{"compound": "cesium antimonide Cs2Sb", "space_group": "Pnma", "system": "(100) face, 16.0 Å thick film", "method": "HISS", "remark": "doubtful: it includes the strain energy of another functional's geometry", "γ_surf [J/m²]": 0.16}
{"compound": "potassium silver vanadium selenide K2AgVSe4", "space_group": "Fddd", "system": "(100) face, 4.4 Å thick film", "method": "PET-OMat-S (machine-learned potential)", "γ_surf [J/m²]": 0.65}
{"compound": "Fe8Ge3SiZr2", "space_group": "Amm2", "method": "rMS-RPBEl", "magnetization M [μB per atom]": 0.60}
{"compound": "La3Pt4 intermetallic", "space_group": "R-3", "system": "platinum-site cobalt (Co_Pt) (site 2 of 3), 1/16 substitution", "method": "DFT-HSE06", "ΔE_sub [eV]": 3.18}